[r²SCAN] CaPdGa3 in Cmcm: nearest-neighbour Pd–Ga distance = 2.45 Å, nearest-neighbour Ca–Ga distance = 3.08 Å